DFT results

In the lab, the (110) surface of InP (F-43m) shows a surface energy of 0.86 J/m² ((110) face, fracture surface energy). When the (110) surface of zinc-blende InP [F-43m] (6.3 Å film) is calculated with PBE+D3 (remark: doubtful: it includes the strain energy of another functional's geometry), the surface energy σ is 0.79 J/m².

When the (001) facet of Bi2Ca [Cmcm] (film 9.1 angstroms in thickness) is calculated with AM05 (remark: doubtful), the electronic density of states near the Fermi level (within about 0.2 eV) is 0.481 states/eV per atom.

Experimentally, SiO2 (amorphous) has an electron affinity of 0.9 eV (300 K, approximate). We ran GGA-PBE on the (001) facet of alpha-cristobalite silica (film 8.6 angstroms in thickness) and found that its CBM depth below vacuum is 4.16 eV.

When luzonite-type In0.25Ga0.75P is calculated with LDA, the highest phonon frequency at q = 0 for the cell used in the calculation is 363.9 cm^-1 and the energy of mixing ΔE_mix (reference states: InP and GaP, both in space group F-43m) is 16.28 meV per atom.

We ran GGA-PBEsol on Li at the Zn position (LiZn) in AsK4PZn [R3m] (on 1 of 4 sublattice sites) and found that its max. atomic spin moment ms is 0.121 Bohr magnetons.

When a two-dimensional structure of Hf3Se8V [C2/m] (2 layers thick) is calculated with PBE+D3(BJ) (remark: doubtful), the electronic density of states near the Fermi level (within about 0.2 eV) is 0.487 states/eV per atom.

When the (100) surface of CaHgF4 [Cmmm] (10.9 Å film) is calculated with PBE+D3, the surface energy σ is 0.57 J/m².

We ran GGA-PBE on the (11-20) facet of h-scandium nitride (film 9.2 angstroms in thickness) and found that its ionisation energy is 3.08 eV.

We ran GGA-PBE on a neutral Mn antisite on the Ni site (MnNi) (site 2 of 2) in MnNi6O8 [R-3m] (30-atom cell, chemical potentials of the pure elements) (remark: doubtful) and found that its defect formation enthalpy ΔHf is -2.52 eV.

When BiSbSeTe2 [Cm] is calculated with PET-OMat-S (machine-learned potential) (remark: without LO-TO splitting), the maximum zone-center phonon frequency (no LO-TO splitting) is 172 cm^-1.

When the (11-20) facet of copper chromium diselenide (CuCrSe2) [R3m] (film 7.4 angstroms in thickness) is calculated with GGA-PBEsol, the mean nearest-neighbour distance is 2.365 angstrom, the film thickness measured between the outermost atomic centers is 5.928 angstrom and the shortest interatomic distance is 2.303 angstrom.

We ran PBE+D3(BJ) on Sb at the Te position (SbTe) in ordered W0.75Mo0.25Se1.5Te0.5 [Pmm2] (on 1 of 4 sublattice sites) (remark: doubtful: the moment doesn't fit the electron count, so bands are partly filled on this k-mesh) and found that its M_tot per cell is 0.602 Bohr magnetons and its max. atomic spin moment ms is 0.075 Bohr magnetons.